[r2SCAN molecular dynamics] dimerized Si(100) (2×1) with a single H chemisorbed on every dimer atom, one impact of a neutral 5 eV H atom, perpendicular incidence, target point 0.1 Å from the highest Si, line 0.58 Å from H lying 1.4 Å above the top and 0.10 Å from Si lying at the top, substrate at 0 K (remark: not checked against measurements; one trajectory, not a mean): H reflection angle (from the surface normal) = 62 deg, change in flight direction of the H projectile on reflection = 118 deg